DFT results

reaction Rh(MeCp)(chd)* + O* → Rh(MeCp)* + cyclo[CH(O)CHCH2CH2CHCH]* on Rh(211), chd: 1,3-cyclohexadiene
functional: RPBE//rev-vdW-DF2
remark: the barrier may be too low, as DFT didn't follow the whole path; a lower minimum lies just before the saddle; DFT didn't follow the whole path
activation energy Ea (reference: reactants adsorbed separately): 1.68 eV

non-polar orthorhombic (Pbcn) Hf0.5Zr0.5O2 with Sc on 6.25% of the cation sites and Ta on 6.25% of the cation sites, stress-free, one quasi-random Hf14Zr14Sc2Ta2O64 cell
functional: HSE06 on r²SCAN+rVV10 geometries
remark: not checked against measurements
E_HOMO − E_HOMO(polar Pca2_1 phase), anion-aligned: -0.39 eV
ΔE_CBM vs polar Pca21 phase (anion alignment): 0.10 eV